{"compound": "single Bi adatom on bare CoSi2(111), ending in a Si-Co-Si trilayer", "method": "r²SCAN+rVV10", "shortest distance to an Co atom at the transition state of the lowest-barrier hop [Å]": 2.66, "height above the topmost atom of the clean surface at the saddle point of the lowest-barrier hop [Å]": 1.86, "q_Bader(TS), lowest-barrier hop [e]": 0.30, "Hirshfeld spin moment (absolute value) of the diffusing adatom at the top of the lowest hopping barrier [μB]": 0.00}